{"formula": "Sr3Ca2As3", "sg": "P63/mcm", "xc": "r2SCANh", "computed Eg [eV]": 0.28}